(0 0 1)-oriented Rh₈Sn surface in I4/mmm, No. 139, film 5.8 angstroms in thickness
functional: DFT-PBEsol
remark: doubtful
density of states within about 0.2 eV of the Fermi energy: 1.856 states/eV per atom

FePd7 in Fm-3m
functional: N12
density of states within about 0.4 eV of the Fermi energy: 1.347 states/eV per atom
spin polarization around the Fermi energy: -34.90 %
maximum local spin moment: 3.189 μ_B

(0001)-oriented As₃BaMn₃ surface in P6₃/m, No. 176, film 8.2 angstroms in thickness
functional: DFT-PBEsol
workfunction: 4.04 eV

A15 SnTa₃, Si_Sn center, 1 in every 8 substituted
functional: optB88-vdW
density of states within about 0.4 eV of the Fermi energy: 0.962 states/eV per atom

(1 0 0)-oriented Hf₅RhSb₂ surface in I4/mcm, No. 140, film 10.9 angstroms in thickness
functional: DFT-HSE06
density of states within about 0.2 eV of the Fermi energy: 0.636 states/eV per atom

(1 1 0)-oriented Mo₃V surface in Fm3̄m, No. 225, film 6.5 angstroms in thickness
functional: HISS
computed VBM–CBM gap: 0.00 eV

(1 0 1)-oriented CaCu₄Mg₂ surface in I4/mcm, No. 140, film 11.1 angstroms in thickness
functional: DFT-PBEsol
density of states within about 0.2 eV of the Fermi energy: 0.415 states/eV per atom

Ag₅Al₇Cu₂ in P6̄m2, No. 187, Si_Al center (site 1 of 4), x_Si = 3.57%
functional: DFT-PBEsol
density of states within about 0.4 eV of the Fermi energy: 0.269 states/eV per atom

Rb2CaZnF6 in Fm-3m
functional: vdW-DF3-opt1
computed largest energy gap near the Fermi level: 5.543 eV
computed energy of the lowest unoccupied state relative to the highest occupied state: 5.543 eV

PdTaV₄ in Cmmm, No. 65
functional: DFT (LDA)
remark: doubtful: it includes the strain energy of another functional's geometry
mixing energy relative to V₅Pd and Ta₅Pd in the Cmmm structure: 22.89 meV atom⁻¹

Rb3KZn2Ge2 in Pm, neutral Ge vacancy (site 2 of 2), 32-atom cell
functional: DFT-PBEsol
remark: doubtful
total spin moment ms of the cell: 0.500 μ_B
maximum local spin moment: 0.017 μ_B

Ag₂AlSc₄Zn in R3̄m, No. 166
functional: r2SCAN+SOC
density of states within about 0.4 eV of the Fermi energy: 0.791 states/eV per atom

C₆HfTa₅ in P3̄m1, No. 164, Zr_Hf center, 1 in every 4 substituted
functional: DFT-r2SCAN
energy of substitution: 0.15 eV

Ag₂Cu₇ in Immm, No. 71
functional: r2SCAN+D4
computed VBM–CBM gap: 0.00 eV

C15 Al₂Pu, La_Pu center, 1 in every 16 substituted
functional: r2SCAN+SOC
remark: doubtful: the moment doesn't fit the electron count, so bands are partly filled on this k-mesh
total spin moment ms of the cell: 3.691 μ_B
maximum local spin moment: 5.141 μ_B
largest absolute orbital contribution to an atom's magnetic moment: 1.708 μ_B

(1 0 0)-oriented CuGe₂PdSr surface in I4̄m2, No. 119, film 4.3 angstroms in thickness
functional: DFT (LDA)
remark: doubtful: it includes the strain energy of another functional's geometry
surface energy γ: 1.06 J m⁻²

InNb₁₂Pd₃ in Pmmm, No. 47, Vac_Nb[0] center (site 1 of 5), 32-atom cell, chemical potentials of the pure elements
functional: r2SCAN+SOC
remark: doubtful: it includes the strain energy of another functional's geometry
defect formation enthalpy ΔHf: 2.59 eV

(1 0 0)-oriented ordered AlP₀.₄As₀.₆ surface in C2, No. 5, film 4.4 angstroms in thickness
functional: DFT-r2SCAN
E_vac − E_VBM: 4.95 eV

CuLa₂Si₂Zn in P6̄m2, No. 187
functional: AM05
density of states within about 0.4 eV of the Fermi energy: 0.687 states/eV per atom

NaCl-type CHf
functional: WC
density of states within about 0.4 eV of the Fermi energy: 0.144 states/eV per atom

Ti2TaSb in P4/mmm, (110) surface, 7.3 Å film
functional: DFT-PBEsol
density of states within about 0.2 eV of the Fermi energy: 1.196 states/eV per atom

Cu₄K₂Se₉Y₄ in C2/m, No. 12, Vac_Se[0] center (site 2 of 5), simulation box of 38 atoms
functional: SCAN0
computed largest energy gap near the Fermi level: 2.508 eV
computed energy of the lowest unoccupied state relative to the highest occupied state: 2.508 eV

(0 0 1)-oriented Al₆Co₃Ni₂Rh surface in C2/m, No. 12, film 12.2 angstroms in thickness
functional: DFT-PBEsol
total magnetic moment per atom: 0.00 μB per atom

RhW, (110) film, approximately 8 Å thick, {100} in cubic notation, with nickel replacing the outermost rhodium
functional: DFT-r2SCAN
workfunction: 4.32 eV

Ga₇P₂Sb₅ in Cm, No. 8, Si_Ga center (site 1 of 7), 1 in every 21 substituted
functional: r2SCAN+D3(BJ)
energy of substitution: 1.20 eV

(1 1 0)-oriented Se₄Ta₂Ti surface in C2/m, No. 12, film 13.1 angstroms in thickness
functional: HISS
total magnetic moment per atom: 0.21 μB per atom

Al₅NP₄ in I4̄, No. 82, Vac_P[0] center, 30-atom cell, chemical potentials of the pure elements
functional: DFT-HSE06
remark: doubtful: it includes the strain energy of another functional's geometry
defect formation enthalpy ΔHf: 4.10 eV

(112̄0)-oriented CsRhSe₂ surface in P3̄m1, No. 164, film 9.7 angstroms in thickness
functional: HISS
computed Eg (direct): 1.441 eV

wurtzite CdS in P63mc, Te substituting for Cd, 1 in 24
functional: DFT (LDA)
remark: doubtful: it includes the strain energy of another functional's geometry
energy of substitution: 3.07 eV

V2Ru in Cmcm, (010) surface, 12.6 Å film
functional: vdW-DF
density of states within about 0.2 eV of the Fermi energy: 0.919 states/eV per atom

L12 AlFe₃ in Pm3̄m, No. 221
functional: DFT-PBEsol
density of states within about 0.4 eV of the Fermi energy: 0.743 states/eV per atom
spin polarization around the Fermi energy: -21.78 %
maximum local spin moment: 2.269 μ_B
expt.: AlFe3 (D03, Fm-3m): ordered moment = 1.46 μB (for Fe, 298 K, A site, neutron diffraction)

GePtSc in Pnma, No. 62, Ptᵢ[0] center, 24-atom cell, chemical potentials of the pure elements
functional: optB88-vdW
remark: doubtful: it includes the strain energy of another functional's geometry
defect formation enthalpy ΔHf: 1.73 eV